Computed values

formula & system & theory & remark & result \\
\hline
Ti-doped polar orthorhombic ZrO2 (Pca2₁) with Ti on 12.5% of cation sites & stress-free, one quasi-random Zr28Ti4O64 cell, uniform polarization reversal through the tetragonal structure & r2SCAN+rVV10 & - & saddle-point volume per cation site 33.59 Å3; calculated band-gap energy (at the transition state) 3.42 eV \\
isolated Cl adatom on the clean, Ti-terminated TiN(111) surface & - & rev-vdW-DF2 & the program warned about an electronic state & nearest-neighbor Ti distance at the saddle point of the minimum-barrier hop 2.41 Å; hTS of the easiest hop (zero at the clean surface's outermost atom) 1.87 Å; q_Bader(TS), lowest-barrier hop -0.74 e; abs(ms) of the adatom from Hirshfeld partitioning, saddle point of the lowest-barrier hop 0.01 Bohr magnetons \\
FE Hf0.5Zr0.5O2(111) (Pca2_1) between (111)-oriented rhodium plates with no voltage across them & 4 cation planes thick, ordered alloy, fcc Rh strained to fit the film, abrupt single-domain model, polarization counted from cubic fluorite, at the interface that the polarization points toward & r2SCAN+rVV10 & not checked against measurements & areal number density of film O to electrode Rh contacts 6.6 per nm²; shortest O(film)–Rh(electrode) distance 2.02 Å; mean separation of film O and electrode Rh atoms in contact across the interface 2.06 Å; areal number density of film Zr to electrode Rh contacts 17.7 per nm²; shortest Zr(film)–Rh(electrode) distance 2.86 Å; mean separation of film Zr and electrode Rh atoms in contact across the interface 3.35 Å \\
amorphous SiBCN with 8% H (modelled as Si28B24N54C8H10) & reaction Si-N + H2 → Si-H + H-N of one molecule with one Si-N bond, at one 1.75 Å bond picked as typical, with the attacked Si bonded to 4 N, and the leaving N to 1 B and 2 Si at angles of 109° and 129° to the bond & PBE0-D3(BJ) on r2SCAN+rVV10 geometries & not checked against measurements; the glass is a bond-switching model; this glass's gap and easiest reactions may be those of defects & E(pre-reaction complex) − E(empty glass) − E(free molecule) 0.24 eV \\
amorphous indium gallium zinc oxide with an atomic ratio of In:Ga:Zn = 4:2:3 & O atom (bonded to 2 In and 2 Zn; 3.57 Å from the defect) at interstitial H (charge -1; as H on metal; nearest metals In at 1.9 Å, Ga at 2.0 Å, Ga at 2.1 Å, Ga at 2.8 Å and Zn at 3.4 Å) & HSE06 on r2SCAN geometries & such values missed their lab check; a learned potential made the glass; usually not the lowest form at this charge & ¹⁷O QCC (C_Q) 3.22 MHz \\
chlorine on oxygen's site in a stack of monoclinic HfO2(010) sandwiched between Pt(111) electrodes & 2.1 Å from the electrode's outer plane at interface 1, at a site bonded to 2 Hf + 1 Pt, 9.4×10¹³ per cm² & HSE06 & one site in one model; run without spin; not checked against measurements & formation energy at the Fermi energy of the electrode, using Cl2 and O2 molecules as chemical potential references 1.35 eV \\
a free-standing (010) film of 8 cation layers cut from monoclinic (P21/c) Hf0.5Zr0.5O2 & Hf and Zr in alternate planes, bare & r2SCAN+rVV10 & not checked against measurements & mean Bader charge of the cations in cation layer 7 from the higher-vacuum-level face 2.65 e; mean Bader charge of the cations in cation layer 8 from the higher-vacuum-level face 2.62 e \\
atomic Cl adsorbed on clean Ag(111) & coverage 0.87 per nm² & r2SCAN+rVV10 & - & net charge of the adsorbed species by Bader partitioning -0.56 e; work function shift upon adsorption 0.30 eV; adsorbate magnetic moment, Hirshfeld spin analysis, magnitude 0.00 Bohr magnetons \\